Calculated properties

| Formula | Space group | Case | Theory | Remark | Result |
|---|---|---|---|---|---|
| rhombohedral SrCaNCl | R$\bar{3}$m, rhombohedral | - | LDA | - | electron effective mass 0.56 electron masses |
| 1T-TaS$_2$ | - | uniaxial strain ε = +2.4% along [11$\bar{2}$0] | LDA | - | density of states within about 0.2 eV of the Fermi level 0.553 states/eV per atom; mean Fermi velocity 4.927 10⁵ m/s |
| tetragonal ZrGeO$_4$ | I4$_1$md, tetragonal | - | r2SCAN+rVV10 | - | electron effective mass 0.40 electron masses |
| scheelite-type RbTcO$_4$ | I4$_1$/a, tetragonal | - | PBEsol | - | elastic constant C33 28.05 GPa; elastic constant C44 11.08 GPa; Poisson's ratio (Hill average) 0.296; longitudinal speed of sound in a polycrystal 2.972 km/s; transverse speed of sound in a polycrystal 1.599 km/s; elastic Debye temperature 201.0 K |
| Ti3Rh | Pm-3m | - | PBEsol | - | density of states within about 0.2 eV of the Fermi level 1.789 states/eV per atom; mean Fermi velocity 2.570 10⁵ m/s |
| CdAlPSe | R3m | - | r²SCAN | - | bulk modulus 69 GPa |
| Zr4Ag4AlGa3 | Imm2 | - | HSE06 | - | density of states within about 0.4 eV of the Fermi level 0.489 states/eV per atom |
| rhombohedral As$_3$Se$_2$ | R$\bar{3}$m, rhombohedral | - | PBEsol | without LO-TO splitting | highest zone-center phonon 259 cm⁻¹ |
| CaZn2La | Fm-3m | - | OFR2 | - | volume 24.5 Å³ per atom |
| tetragonal Cu$_2$HgTiS$_4$ | I$\bar{4}$2m, tetragonal | - | PET-OMat-S (machine-learned potential) | - | volume 20.6 Å³ per atom |
| trigonal Ba$_2$ZnF$_6$ | P$\bar{3}$m1, trigonal | uniaxial ε_[0001] = +1.5%, ε$_⊥$ = 0 | r²SCAN | without LO-TO splitting | highest zone-center phonon 446 cm⁻¹ |
| BiAsO4 | I41/a | - | PBEsol | without LO-TO splitting | highest zone-center phonon 777 cm⁻¹ |
| orthorhombic MnFeInGa | Pmmm, orthorhombic | -3% (010) biaxial strain | HSE06 | without LO-TO splitting | highest zone-center phonon 231 cm⁻¹ |
| AuGeAs2 | C2/m | +3% biaxial strain in the (100) plane, other dimensions held | r2SCAN+SOC | - | density of states within about 0.2 eV of the Fermi level 0.298 states/eV per atom; mean Fermi velocity 9.009 10⁵ m/s; energy relative to the unstrained cell 17.13 meV/atom; mean in-plane stress, positive in tension 4.192 GPa |
| K2SrSnS4 | I-42m | - | GW (G0W0 from LDA) | - | computed smallest direct gap 3.880 eV |
| orthorhombic LaAg$_4$Zn | Cmmm, orthorhombic | - | MACE-MPA-0 (machine-learned potential) | - | shear modulus (Hill average) 27.41 GPa; Young's modulus (Hill average) 72.54 GPa; Poisson's ratio (Hill average) 0.323; longitudinal speed of sound in a polycrystal 3.547 km/s; transverse speed of sound in a polycrystal 1.813 km/s; elastic Debye temperature 218.8 K |
| CuSn4 | Ccce | - | PBEsol | without LO-TO splitting | highest zone-center phonon 159 cm⁻¹ |
| LiCu2Ge | Fm-3m | - | PBEsol | - | elastic constant C44 89.77 GPa; Poisson's ratio (Hill average) 0.308 |
| CsCaLaCl6 | P312 | on the lattice of CsCaLaBr6 | HSE06 | - | computed smallest direct gap 6.621 eV |
| Ti3FeRh2 | P4/mmm | - | HSE06 | doubtful: the cells may be in different spin or electronic states, so their differences needn't come from the stated change | lowest optical phonon at the zone centre (negative if imaginary) 41.35 cm⁻¹ |
| tetragonal ordered Sr$_{0.5}$Ca$_{0.5}$O | P$\bar{4}$m2, tetragonal | - | r²SCAN | - | volume 19.6 Å³ per atom |
| orthorhombic Zr$_3$TaN$_4$ | Pmm2, orthorhombic | - | LDA | - | density of states within about 0.2 eV of the Fermi level 0.358 states/eV per atom |
| hexagonal TaAu$_3$ | P$\bar{6}$m2, hexagonal | - | HSE12s | - | volume 17.7 Å³ per atom |
| trigonal Ru$_2$AlSi$_2$ | P$\bar{3}$m1, trigonal | - | rMS-RPBEl | - | density of states within about 0.2 eV of the Fermi level 0.605 states/eV per atom |